Simulation summary

| Formula | Symmetry | Functional | Result |
|---|---|---|---|
| tetragonal Pd₅AlSb (palladium aluminum antimonide) | P4/mmm | DFT-r2SCAN | ⟨q_Bader⟩(Pd) -0.46 e; ⟨q_Bader⟩(Al) 1.73 e; ⟨q_Bader⟩(Sb) 0.56 e |
| trigonal HgNpSnBr₆ (mercury neptunium tin bromide) | P312 | r²SCAN+rVV10 | hole effective mass in the ab plane 1.2 mₑ; hole eff. mass (c direction) 1.3 mₑ |
| Mg2Pd4Au3 | C2/m | DFT-r2SCAN | L* 80; a* (CIELAB colour) 1; CIE 1976 b* coordinate 4; chroma in the CIE L*a*b* colour space 4 |
| monoclinic Zr₂Co₂Si (zirconium cobalt silicide) | C2/c | DFT-r2SCAN | Im ε_inter at ħω = 3 eV 15; Im ε_inter at ħω = 5 eV 11 |
| tetragonal ScIr₂Si₂ (scandium iridium silicide) | P4/nmm | DFT-r2SCAN | V_zz(Sc) 1.98 ×10²¹ V/m²; η_Q(Sc) 0.00; size of the Sc NMR quadrupolar coupling C_Q 10.5 MHz; highest pure quadrupole resonance frequency of scandium 2.26 MHz |
| Rb2Ga2O(BO3)2 | P21/c | r²SCAN + SOC | valence-band spin-splitting energy 0.00 meV; valence-band spin-splitting strength α_v 0.00 eV Å; spin-orbit-induced spin splitting in the conduction band 0.00 meV; spin-splitting parameter α of the conduction band 0.00 eV Å |
| orthorhombic Ca-Pd-Au compound Ca₈Pd₂Au₃ | Cmmm | DFT-r2SCAN | Pd 4d orbital occupancy per atom 9.7; centre of gravity of the occupied Pd 4d states with respect to the Fermi energy -2.98 eV; Au 5d orbital occupancy per atom 9.8; centre of gravity of the occupied Au 5d states with respect to the Fermi energy -4.93 eV |
| orthorhombic ordered Mg₀.₅Hg₀.₅S | Pna2₁ | DFT-r2SCAN | 11 component of the elastic stiffness tensor in Voigt notation 83.6 GPa; 12 component of the elastic stiffness tensor in Voigt notation 49.1 GPa; 13 component of the elastic stiffness tensor in Voigt notation 42.7 GPa; 22 component of the elastic stiffness tensor in Voigt notation 81.6 GPa; 23 component of the elastic stiffness tensor in Voigt notation 42.3 GPa; 33 component of the elastic stiffness tensor in Voigt notation 95.9 GPa |
| CaMg14ZnO16 | Pmmm | DFT-r2SCAN | ⟨q_Bader⟩(Ca) 1.47 e; ⟨q_Bader⟩(Mg) 1.74 e; ⟨q_Bader⟩(Zn) 1.30 e; ⟨q_Bader⟩(O) -1.70 e |
| monoclinic Y₂CoAlO₆ (yttrium cobalt aluminum oxide) | P2₁/c | r²SCAN+U | ΔH_f -3.2 eV/atom |
| rhombohedral Y-Ru-Rh-Ga compound YRuRh₂Ga₄ | R3̄m | DFT-r2SCAN | ⟨q_Bader⟩(Y) 1.70 e; ⟨q_Bader⟩(Ru) -0.60 e; ⟨q_Bader⟩(Rh) -0.96 e; ⟨q_Bader⟩(Ga) 0.20 e |
| KAuGeS3 | P21/c | r²SCAN+rVV10 | energy above the ground-state hull 0.0 meV atom⁻¹; cohesive energy per atom 3.71 eV/atom; ρ_calc 4.52 g/cm³; DFT+SOC formation energy -0.703 eV/atom |